Simulation summary

Ca₃P₁₄ in #14 by r2SCAN -> stiffness coefficient c11 65.5 GPa, stiffness coefficient c12 20.5 GPa, stiffness coefficient c13 20.2 GPa, stiffness coefficient c22 38.1 GPa, stiffness coefficient c23 21.6 GPa, stiffness coefficient c33 31.2 GPa